Calculated properties

| Formula | Symmetry | Case | expt. | Theory | Remark | Result |
|---|---|---|---|---|---|---|
| ThOHCl | R-3m | sheet, 1 layer | - | rVV10 | - | mean electron effective mass 3.20 electron masses |
| B2 FeCo | - | rhenium-for-cobalt substitution, 1 of 16 replaced | - | r2SCAN meta-GGA | - | substitution energy 1.49 eV |
| AgCo3IrAl3 intermetallic | P4mm | - | - | r2SCAN meta-GGA | - | lattice constant a 3.081 Å; lattice constant c 11.39 Å; density 8.569 g/cm³; mean distance to the nearest neighbour 2.538 Å; mean distance from Ir to its 10 nearest neighbours 2.585 Å |
| Ta4NiAl intermetallic | P4/mcc | germanium-for-aluminum substitution, 1 of 4 replaced | - | r2SCAN meta-GGA | - | substitution energy -0.80 eV |
| PtTe2 (platinum telluride) | P-3m1 | lutetium-for-platinum substitution, 1 of 9 replaced | - | DFT (PBEsol) | - | density of states within about 0.4 eV of the Fermi level 0.405 states/eV per atom |
| BeAg2SnS4 (beryllium silver tin sulfide) | I-4 | (100)-oriented surface, t_film = 8.4 Å | - | PET-MAD-S 1.6 (machine-learned potential) | - | surface energy 0.82 J/m² |
| In3Ga2N5 (indium gallium nitride) | R3m | sulfur-for-nitrogen substitution (site 3 of 5), dopant: S, 6.67% | - | r2SCAN meta-GGA | - | lattice constant a 3.441 Å; lattice constant c 42.38 Å; mean distance from the doped site to its 4 nearest neighbours 2.436 Å; change in volume per atom 4.322 % |
| MgLaSn intermetallic | I4/mmm | (100)-oriented surface, t_film = 4.5 Å | - | r2SCAN meta-GGA | - | calculated band gap 0.00 eV |
| Ti3Fe8Al intermetallic | P3m1 | neutral missing iron atom (site 1 of 4), cell size N_atoms = 36 | - | r2SCAN meta-GGA | doubtful | density of states within about 0.4 eV of the Fermi level 0.599 states/eV per atom; spin polarisation near the Fermi level -16.48 %; net spin moment of the cell 39.76 μB; largest spin moment on one atom 2.676 μB |
| La3In2Ga2 intermetallic | C2/m | (010)-oriented surface, t_film = 4.1 Å | - | HSE06 hybrid DFT | - | work function 2.48 eV |
| FrCdI3 (francium cadmium iodide) | C2/m | (001)-oriented surface, t_film = 18.2 Å | - | DFT (PBEsol) | - | ionization potential 5.79 eV |
| Mg3RuRh2Sn3 | P-62m | neutral Sn-on-Mg antisite, 27-atom cell, from the pure elements | - | BEEF-vdW | doubtful: it includes the strain energy of another functional's geometry | formation energy 0.53 eV |
| Ba2NbN3 (barium niobium nitride) | C2/c | (001)-oriented surface, t_film = 6.6 Å | - | r2SCAN+D3(BJ) | - | electron affinity 1.35 eV |
| BaAu2SnSb | I-4m2 | (100) surface, 7.1 Å film | - | DFT (PBEsol) | - | density of states within about 0.2 eV of the Fermi level 0.537 states/eV per atom |
| cubic BaSnO3 | Pm-3m | Zn substituting for Sn, 1 in 8 | - | r2SCAN meta-GGA | - | lattice constant a 4.133 Å; mean distance from the doped site to its 6 nearest neighbours 2.103 Å; change in volume per atom 0.149 % |
| K4BeP2 | R-3m | (11-20) surface, 13.8 Å film | - | DFT (PBEsol) | - | surface energy 0.35 J/m² |
| PbCd5Se6 (lead cadmium selenide) | R3 | sulfur-for-selenium substitution (site 2 of 4), 1 of 24 replaced | - | DFT (PBEsol) | - | substitution energy -0.01 eV |
| RuIrNi2Al4 intermetallic | R-3m | copper-for-iridium substitution, 1 of 4 replaced | - | optB88-vdW | doubtful: it includes the strain energy of another functional's geometry | substitution energy 1.37 eV |
| YSc2Cu intermetallic | Cmcm | - | - | rMS-RPBEl | - | density of states within about 0.4 eV of the Fermi level 1.059 states/eV per atom |
| FeCuSb2Te2 | Pmc21 | - | - | HSE06 hybrid DFT | not the ground state | net magnetic moment 0.50 μB per atom |
| La3NiAl5 | P-62m | Sn substituting for Al (6-fold site), 20% Sn | - | HISS+SOC | - | density of states within about 0.4 eV of the Fermi level 0.388 states/eV per atom |
| CaFeNiSi2 (calcium iron nickel silicide) | I-4m2 | (100)-oriented surface, t_film = 11.6 Å | - | DFT-LDA | doubtful: it includes the strain energy of another functional's geometry | surface energy 2.10 J/m² |
| Ga5NP3As | R3m | - | - | DFT (PBEsol) | - | calculated band gap 0.00 eV |
| W2Mo | Cmcm | (001) surface, 4.5 Å film | - | LDA (VWN) | doubtful: it includes the strain energy of another functional's geometry | surface energy 3.34 J/m² |
| Nb3V4Sn2 intermetallic | P-3m1 | (11-20)-oriented surface, t_film = 4.5 Å | - | DFT-LDA | - | work function 4.08 eV |
| WTi2O6 (tungsten titanium oxide) | - | film, in (10-10) orientation,, slab thickness of about 13 Å, indexed in the ordered cell, Ti atoms nearest the surface replaced with Nb | - | DFT (PBEsol) | - | mean distance to the nearest neighbour 1.939 Å; height between the outermost atoms 11.48 Å; distance from a replaced site to the nearest atom of the rest of the film 1.945 Å |
| Hf2Pt2InSb (hafnium platinum indium antimonide) | Fdd2 | neutral missing indium atom, 24-atom supercell, referenced to the pure elements | - | DFT (PBEsol) | - | formation energy 3.86 eV |
| Ga4P3As | Cmc21 | germanium-for-arsenic substitution, 1 of 4 replaced | GaP0.75As0.25 (alloy, F-43m): band gap = 2.12 eV (300 K, indirect, single-crystal epitaxial film, optical measurement) | HSE06 hybrid DFT | - | calculated widest gap near the Fermi level 1.519 eV; calculated gap between filled and empty levels 0.000 eV |
| LaCu6In6 intermetallic | C2/m | gold-for-copper substitution (site 1 of 2), 1 of 12 replaced | - | r2SCAN meta-GGA | - | substitution energy -0.57 eV |
| greenockite (CdS) | - | - | band gap = 2.42 eV (bulk) | HSE06 hybrid DFT | - | calculated widest gap near the Fermi level 2.213 eV; calculated gap between filled and empty levels 2.213 eV |
| Zr8Al2C3N3 | P-3m1 | neutral Al vacancy, 48-atom cell, from the pure elements | - | DFT (PBEsol) | - | formation energy 2.97 eV |
| Mg4La2RhAg intermetallic | Amm2 | calcium-for-lanthanum substitution (13-fold site), 1 of 8 replaced | - | r2SCAN meta-GGA | - | substitution energy 0.16 eV |